Computed values

* the reaction HCOOH* → HCOO* + H* on Ru(10-15) precovered with 1.2 dmpd per nm², 1.69 nm² cell, dmpd: 2,4-dimethylpentadienyl: harmonic transition-state theory on RPBE//rev-vdW-DF2 (remark: any barrier to entering the layer is left out) log10 of the reactive sticking probability at 300 °C, assuming no blocking by the layer -0.7
* the reaction MoO2I2* → MoOI2* + O* on Mo(321) precovered with 16.2 B per nm², 1.11 nm² cell: harmonic transition-state theory on r2SCAN+rVV10//rev-vdW-DF2 (remark: the same calculation in rev-vdW-DF2 missed its lab check on clean surfaces' barriers; the saddle has no imaginary mode on a rigid slab; the surface itself rearranges; the search may have missed a lower arrangement of the layer; may be too fast, as any rise to the separated fragments isn't counted) log10 of the probability of reaction per surface impingement from the gas at 300 °C 0.0
* the reaction N2H4* → 2 NH2* on Rh(211) precovered with 1.7 (EtCp) per nm², 1.78 nm² cell: harmonic transition-state theory on rev-vdW-DF2 (remark: this method missed its lab check on clean surfaces' barriers; any barrier to entering the layer is left out) log10 of the reactive sticking probability at 300 °C, assuming no blocking by the layer 0.0